Task: estimate the DFT-r2SCAN result for Mo on Si's site paired with one Si vacancy in molybdenum disilicide (MoSi2) (space group I4/mmm, tetragonal) (remark: not checked against measurements; uses lower magnetic states in which it wasn't relaxed).
Answer: migration volume (in the basal plane) 3.1 Å³, Vineyard attempt frequency (in the basal plane) 14 THz and magnitude of the saddle's imaginary frequency (in the basal plane) 3.3 THz